Simulation summary

Q: What does HSE06@PBE give for the (11-20) surface of InGaAlAs3 [P3m1] (8.3 Å film)?
A: The calculated minimum direct band gap is 1.898 eV.

Q: What does PBEsol give for the (11-20) surface of Ga2NP [R3m] (3.5 Å film)?
A: The ionization potential is 5.74 eV.